First-principles data

At the r2SCAN level, a neutral O interstitial in monoclinic La$_3$Zn$_8$In$_3$ (C2/m, monoclinic) (28-atom simulation cell) shows a largest shift of a host atom of 0.209 Å.